DFT results

ZrMoSe3Te (P3m1), at 1 gigapascals by BEEF-vdW => density of states within about 0.2 eV of the Fermi level 0.441 states/eV per atom
AuRh (P-6m2), on the lattice of IrRh by r²SCAN+SOC => density of states within about 0.2 eV of the Fermi level 1.201 states/eV per atom, largest spin moment on one atom 0.627 μB, largest orbital moment on one atom, in size 0.026 μB
LaGaSiN (P4/nmm) by r²SCAN+SOC => density of states within about 0.2 eV of the Fermi level 0.355 states/eV per atom
BaCaIr2Ge6 (Amm2) by DFT-r2SCAN => density of states within about 0.2 eV of the Fermi level 0.365 states/eV per atom
Pt2CoAl3 (P4/mmm), +1.5% [110] uniaxial strain by DFT-PBEsol => density of states within about 0.2 eV of the Fermi level 0.593 states/eV per atom, energy relative to the unstrained cell 1.895 meV/atom, uniaxial stress, positive in tension 2.214 GPa
L21 ScPd2In by DFT-PBEsol => density of states within about 0.2 eV of the Fermi level 0.491 states/eV per atom, mean Fermi velocity 6.412 10⁵ m/s
Pt5Au (P4/mmm) by DFT-r2SCAN => density of states within about 0.2 eV of the Fermi level 1.366 states/eV per atom
Ti2GaN (R3m), with the lattice vectors of Ti2AlN by PBEsol+SOC => density of states within about 0.2 eV of the Fermi level 0.470 states/eV per atom, mean Fermi velocity 3.267 10⁵ m/s
Ca2MgPd2 (Immm), +2.4% biaxial strain in the (001) plane, other dimensions held by DFT-r2SCAN => density of states within about 0.2 eV of the Fermi level 0.407 states/eV per atom, energy relative to the unstrained cell 11.63 meV/atom, mean in-plane stress, positive in tension 3.223 GPa
In3AlN2As2 (R3m) by DFT-PBEsol => density of states within about 0.2 eV of the Fermi level 0.094 states/eV per atom
Fe2O3 (R-3c) by vdW-DF2 => density of states within about 0.2 eV of the Fermi level 0.778 states/eV per atom, spin polarisation near the Fermi level -99.85 %, largest spin moment on one atom 0.934 μB; vs experimental value: ordered moment = 5 μB (α, corundum, for Fe)
InSb (I4/m) by DFT-PBEsol => density of states within about 0.2 eV of the Fermi level 0.493 states/eV per atom